PBEsol run on NbSiC2 (P3m1, trigonal), neutral Nb vacancy defect (VNb) (site 1 of 3), 48 atoms per supercell finished: N(E) within ~0.4 eV of EF = 0.359 states/eV per atom
r2SCAN+D3(BJ) run on anti-CdI2-type disilver monofluoride finished: N(E) within ~0.4 eV of EF = 0.113 states/eV per atom
LDA run on titanium disilicide (C2/c, monoclinic), Al substituting for Si (AlSi) (12-fold site), 1 of 20 replaced finished: N(E) within ~0.4 eV of EF = 0.277 states/eV per atom
r2SCAN run on V3NbO8 (C2/m, monoclinic), Ru substituting for Nb (Ru_Nb), 1 of 4 replaced (remark: doubtful) finished: N(E) within ~0.4 eV of EF = 0.364 states/eV per atom, spin polarisation near the Fermi level = 99.35 %, M_tot per cell = 13 μ_B, maximum local spin moment = 1.093 μ_B
PBE run on Ti3CN2 (P-3m1, trigonal) finished: N(E) within ~0.4 eV of EF = 0.376 states/eV per atom
LDA run on VTaTi2Ge4Si4 (C222, orthorhombic) finished: N(E) within ~0.4 eV of EF = 0.354 states/eV per atom
r2SCAN+rVV10 run on In4P3As (R-3m), neutral P-on-In antisite (next to 6 P), 32-atom cell finished: N(E) within ~0.4 eV of EF = 0.358 states/eV per atom
r2SCAN run on Hf4C3N (Pm-3m, cubic), Se substituting for C (SeC), 1 of 12 replaced (remark: doubtful: the k-mesh, or the interpolation on it, may be too coarse) finished: N(E) within ~0.4 eV of EF = 0.176 states/eV per atom